First-principles data

* H/Si(001)-(2×1) (fully covered apart from the reacting sites), band of the symmetric B-H stretch of BH2 bonded to Ge and Si (one mode per cell) at the reacting site after the step BH3(g) → BH2* + H* (at the two atoms of one dimer (bare Si and bare Ge)), 2.4 nm² per periodic cell: r2SCAN+rVV10 (remark: the product may have lower forms) harmonic wavenumber 2473 cm-1, anharmonic wavenumber (Morse estimate) 2370 cm-1, harmonic wavenumber with D in place of H 1787 cm-1
* fluorinated α-Al2O3(0001), with 5.1 terminal F and 5.1 bridging F per nm², band of the Al-F stretch of F bonded to Al (mixed with the motion of the slab's own bonds; 7 modes per cell), 1.4 nm² per periodic cell: rev-vdW-DF2 (remark: such values missed their lab check in r2SCAN+rVV10) harmonic wavenumber (intensity-weighted mean) 909 cm-1
* α-cristobalite SiO2(101) with 4.9 OCH3 per nm², band of the rock of CH3 bonded to O (16 modes per cell), 1.6 nm² cell: rev-vdW-DF2 (remark: such values missed their lab check in r2SCAN+rVV10) harmonic wavenumber (intensity-weighted mean) 1176 cm-1
* β-Si3N4(0001) covered with NH2 (6.0 nm⁻²) and NH (6.0 nm⁻²), band of the N-H stretch of weakly hydrogen-bonded NH bonded to two Si (one mode per cell) at the reacting site before the step N-H* + SiMe2(NMe2)2 → N-SiMe2(NMe2)* + HNMe2, 1.5 nm² per periodic cell: rev-vdW-DF2 (remark: such values missed their lab check in r2SCAN+rVV10) harmonic wavenumber 3261 cm-1
* monoclinic HfO2, tungsten substituting for hafnium adjacent to a hydrogen interstitial defect, charge -1, C1 symmetry, local vibrational mode: the 2nd highest of 2, a bend or wag of H across its bond to W: RPBE at r2SCAN's lattice harmonic wavenumber 1203 cm-1